DFT results

hexagonal La$_{2}$Cu$_{3}$Al (P6$_{3}$/mmc); r2SCAN; interband ε$_{2}$ at 0.5 eV: 40; interband ε$_{2}$ at 0.75 eV: 36; interband ε$_{2}$ at 1 eV: 57; interband ε$_{2}$ at 1.25 eV: 47; interband ε$_{2}$ at 1.5 eV: 39; interband ε$_{2}$ at 2 eV: 27
hexagonal Re$_{6}$IrPd (P$\bar{6}$m2); r2SCAN; interband ε$_{2}$ at 3 eV: 35; interband ε$_{2}$ at 5 eV: 18
tetragonal Co$_{2}$CuGa$_{3}$ (P4/mmm); r2SCAN; interband ε$_{2}$ at 0.5 eV: 41; interband ε$_{2}$ at 0.75 eV: 38; interband ε$_{2}$ at 1 eV: 26; interband ε$_{2}$ at 1.25 eV: 26; interband ε$_{2}$ at 1.5 eV: 21; interband ε$_{2}$ at 2 eV: 17
FePt6Ag (P4/mmm); r2SCAN; interband ε$_{2}$ at 0.5 eV: 65; interband ε$_{2}$ at 0.75 eV: 79; interband ε$_{2}$ at 1 eV: 70; interband ε$_{2}$ at 1.25 eV: 55; interband ε$_{2}$ at 1.5 eV: 43; interband ε$_{2}$ at 2 eV: 27
triclinic Au$_{7}$Ga$_{5}$ (P$\bar{1}$); r2SCAN; interband ε$_{2}$ at 0.5 eV: 107; interband ε$_{2}$ at 0.75 eV: 86; interband ε$_{2}$ at 1 eV: 62; interband ε$_{2}$ at 1.25 eV: 44; interband ε$_{2}$ at 1.5 eV: 35; interband ε$_{2}$ at 2 eV: 23
tetragonal ZrPd$_{12}$Sn$_{3}$ (P4/mmm); r2SCAN; interband ε$_{2}$ at 3 eV: 13; interband ε$_{2}$ at 5 eV: 6.9
Ag5Se2F (Cm); r2SCAN; interband ε$_{2}$ at 3 eV: 8.4; interband ε$_{2}$ at 5 eV: 6.2
SrMg2Au2Zn2 (R-3m); r2SCAN; interband ε$_{2}$ at 3 eV: 7.6; interband ε$_{2}$ at 5 eV: 4.7
rhombohedral Ba$_{4}$Pd$_{3}$ (R$\bar{3}$m); r2SCAN; interband ε$_{2}$ at 0.5 eV: 27; interband ε$_{2}$ at 0.75 eV: 22; interband ε$_{2}$ at 1 eV: 22; interband ε$_{2}$ at 1.25 eV: 20; interband ε$_{2}$ at 1.5 eV: 16; interband ε$_{2}$ at 2 eV: 13
Mg2PdAl3 (P63/mmc); r2SCAN; interband ε$_{2}$ at 0.5 eV: 46; interband ε$_{2}$ at 0.75 eV: 38; interband ε$_{2}$ at 1 eV: 49; interband ε$_{2}$ at 1.25 eV: 48; interband ε$_{2}$ at 1.5 eV: 34; interband ε$_{2}$ at 2 eV: 32
monoclinic TiMo$_{4}$Al (C2/m); r2SCAN; interband ε$_{2}$ at 3 eV: 25; interband ε$_{2}$ at 5 eV: 14
tetragonal AuGa$_{8}$ (I4/mmm); r2SCAN; interband ε$_{2}$ at 3 eV: 6.7; interband ε$_{2}$ at 5 eV: 2.0
tetragonal Mn$_{2}$Al (I4/mmm); r2SCAN; interband ε$_{2}$ at 0.5 eV: 26; interband ε$_{2}$ at 0.75 eV: 34; interband ε$_{2}$ at 1 eV: 26; interband ε$_{2}$ at 1.25 eV: 24; interband ε$_{2}$ at 1.5 eV: 28; interband ε$_{2}$ at 2 eV: 18
monoclinic TiTaMo (Cm); r2SCAN; interband ε$_{2}$ at 0.5 eV: 112; interband ε$_{2}$ at 0.75 eV: 75; interband ε$_{2}$ at 1 eV: 53; interband ε$_{2}$ at 1.25 eV: 37; interband ε$_{2}$ at 1.5 eV: 29; interband ε$_{2}$ at 2 eV: 22
monoclinic SrPdAg$_{3}$ (P2$_{1}$/m); r2SCAN; interband ε$_{2}$ at 0.5 eV: 72; interband ε$_{2}$ at 0.75 eV: 46; interband ε$_{2}$ at 1 eV: 40; interband ε$_{2}$ at 1.25 eV: 25; interband ε$_{2}$ at 1.5 eV: 17; interband ε$_{2}$ at 2 eV: 8.3
cubic Er$_{4}$Ir$_{7}$Ge$_{6}$ (Im$\bar{3}$m); r2SCAN; interband ε$_{2}$ at 3 eV: 18; interband ε$_{2}$ at 5 eV: 10
tetragonal Sr$_{4}$Mg$_{3}$ (I4/mmm); r2SCAN; interband ε$_{2}$ at 0.5 eV: 73; interband ε$_{2}$ at 0.75 eV: 38; interband ε$_{2}$ at 1 eV: 22; interband ε$_{2}$ at 1.25 eV: 21; interband ε$_{2}$ at 1.5 eV: 12; interband ε$_{2}$ at 2 eV: 7.7
Ca3Au8Al3 (C2/m); r2SCAN; interband ε$_{2}$ at 0.5 eV: 110; interband ε$_{2}$ at 0.75 eV: 69; interband ε$_{2}$ at 1 eV: 43; interband ε$_{2}$ at 1.25 eV: 32; interband ε$_{2}$ at 1.5 eV: 24; interband ε$_{2}$ at 2 eV: 14
hexagonal IrGa$_{2}$Al$_{6}$ (P$\bar{6}$2m); r2SCAN; interband ε$_{2}$ at 0.5 eV: 46; interband ε$_{2}$ at 0.75 eV: 35; interband ε$_{2}$ at 1 eV: 34; interband ε$_{2}$ at 1.25 eV: 23; interband ε$_{2}$ at 1.5 eV: 19; interband ε$_{2}$ at 2 eV: 39
orthorhombic Ba$_{3}$Pd$_{2}$Zn$_{9}$ (Immm); r2SCAN; interband ε$_{2}$ at 3 eV: 6.8; interband ε$_{2}$ at 5 eV: 4.1
Ti4GeN3 (P63/mmc); r2SCAN; interband ε$_{2}$ at 3 eV: 7.0; interband ε$_{2}$ at 5 eV: 8.7
LiEu2 (I4/mmm); r2SCAN; interband ε$_{2}$ at 3 eV: 4.5; interband ε$_{2}$ at 5 eV: 1.9
tetragonal HoCo2Si2 (No. 139); r2SCAN; interband ε$_{2}$ at 3 eV: 12; interband ε$_{2}$ at 5 eV: 7.1
orthorhombic Hf$_{4}$NbRh$_{3}$ (Pmmm); r2SCAN; interband ε$_{2}$ at 3 eV: 12; interband ε$_{2}$ at 5 eV: 12
cubic perovskite BaRuO3 (Pm-3m); r2SCAN; interband ε$_{2}$ at 0.5 eV: 3.8; interband ε$_{2}$ at 0.75 eV: 2.0; interband ε$_{2}$ at 1 eV: 1.2; interband ε$_{2}$ at 1.25 eV: 0.79; interband ε$_{2}$ at 1.5 eV: 0.69; interband ε$_{2}$ at 2 eV: 1.2
HfFeCoB2 (I-4m2); r2SCAN; interband ε$_{2}$ at 0.5 eV: 42; interband ε$_{2}$ at 0.75 eV: 49; interband ε$_{2}$ at 1 eV: 41; interband ε$_{2}$ at 1.25 eV: 31; interband ε$_{2}$ at 1.5 eV: 25; interband ε$_{2}$ at 2 eV: 20
Y3Ir8Cu (R3m); r2SCAN; interband ε$_{2}$ at 0.5 eV: 80; interband ε$_{2}$ at 0.75 eV: 82; interband ε$_{2}$ at 1 eV: 59; interband ε$_{2}$ at 1.25 eV: 50; interband ε$_{2}$ at 1.5 eV: 50; interband ε$_{2}$ at 2 eV: 38
trigonal HfTa$_{4}$Nb (P$\bar{3}$m1); r2SCAN; interband ε$_{2}$ at 3 eV: 13; interband ε$_{2}$ at 5 eV: 18
Pd6AuIn5 (Immm); r2SCAN; interband ε$_{2}$ at 3 eV: 8.7; interband ε$_{2}$ at 5 eV: 6.8
orthorhombic Sc$_{6}$Au$_{5}$Sn (Immm); r2SCAN; interband ε$_{2}$ at 0.5 eV: 64; interband ε$_{2}$ at 0.75 eV: 24; interband ε$_{2}$ at 1 eV: 15; interband ε$_{2}$ at 1.25 eV: 12; interband ε$_{2}$ at 1.5 eV: 11; interband ε$_{2}$ at 2 eV: 10
MnCo8 (I4/mmm); r2SCAN; interband ε$_{2}$ at 3 eV: 17; interband ε$_{2}$ at 5 eV: 5.0
filled skutterudite LaRu$_{4}$As$_{12}$ (Im$\bar{3}$); r2SCAN; interband ε$_{2}$ at 3 eV: 22; interband ε$_{2}$ at 5 eV: 15